DFT results

Calculations on a MoSSe/antimonene heterobilayer with r²SCAN+rVV10 with HSE06 band edges yield a CBM of MoSSe relative to antimonene of -0.224 eV.
With r²SCAN, we obtain for the crystalline AgW–Al2O3 interface, interfacial oxygen 2 nm⁻² (remark: a learned potential made the glass; this method failed its lab check) a metal gate effective work function of 4.300 eV.
With r²SCAN, we obtain for the LaNi3/β-Ga2O3(-201) interface an interface energy E_int of -2.52 J m-2.
Calculations on the crystalline Ta3AlN4–HfO2 interface, interfacial oxygen 4.5 nm⁻² with r²SCAN (remark: a learned potential made the glass; this method failed its lab check) yield a metal gate effective work function of 4.566 eV.
With r²SCAN, we obtain for the Cd3Si–ZrO2 interface (remark: a learned potential made the glass) a Φ_m,vac (separated metal slab) of 4.105 eV and an unrelaxed W_ad of 0.904 J m-2.
With HSE06 with r²SCAN's spin-orbit shift, we obtain for SnSe2 on HfNCl a calculated band gap E_g of HfNCl of 3.373 eV and a calculated band gap E_g of SnSe2 of 1.452 eV.
With r²SCAN+rVV10 with HSE06 band edges, we obtain for SiO2(001) (P41212) on top of Ba3GeO(010) a VBM of SiO2 relative to Ba3GeO of -5.97 eV and a CBM of SiO2 relative to Ba3GeO of 1.00 eV.
Calculations on I-42m V3S(110) on P212121 BeO2H2(001) with r²SCAN+rVV10 yield a shortest interatomic distance across the interface of 2.17 angstrom and an interfacial dipole energy of 0.92 eV.
Calculations on ZnSe(110) contacted by HfN(100) with r²SCAN+rVV10 with HSE06 band edges (remark: this method failed a lab check: a barrier's change between two metals on one substrate) yield a Schottky barrier Φ_n of 0.69 eV and a Schottky barrier Φ_p of 1.65 eV.
With r²SCAN with HSE06 band edges, we obtain for Re on In2AsP(110) (remark: this method failed a lab check: a barrier's change between two contacts on one III–V crystal; this method failed a lab check: a barrier's change between two nitrides or other such compounds on Si or Ge) a Schottky barrier Φ_n of -0.17 eV and a Schottky barrier Φ_p of 0.92 eV.
With dielectric-dependent PBE0, we obtain for the Ti0.6La0.4O1.8–4H-SiC interface (remark: a learned potential made the glass) a calculated energy gap of the insulator of 5.030 eV.
With r²SCAN with HSE06 band edges, we obtain for Ca on Cd2SeTe(001) (remark: this method failed a lab check: a barrier's change between two contacts on one III–V crystal; this method failed a lab check: a barrier's change between two nitrides or other such compounds on Si or Ge) a Schottky barrier Φ_n of -0.37 eV and a Schottky barrier Φ_p of 1.47 eV.